Calculated properties

We ran TM on a freestanding sheet of Nb3 Se2 [I4/mmm] (number of layers: 1) and found that its density of states within about 0.2 eV of the Fermi energy is 0.378 states/eV per atom.

When the point defect Ta(W) in Co2 Cr1 W1 [P4/mmm] (substituted fraction x = 1/8) is calculated with r²SCAN-L, the density of states within about 0.4 eV of the Fermi energy is 0.924 states/eV per atom.